Calculations on W replacing Sc at the coincidence heterointerface of Al3Sc(111) and the N-terminated (111) face of TiN (optimal segregation site, A = 0.87 nm² per solute, coincidence lattice of 1:4 surface meshes, azimuthal rotation 0°, TiN strained by -3.4% and -3.4%) with r²SCAN (remark: an idealized interface, with no sites tried inside the TiN) yield a shortest W-Al distance from the solute of 2.79 Å, a net atomic charge of the W solute (Bader) of -2.65 e and a Voronoi atomic volume of segregated W of 16.3 Å³.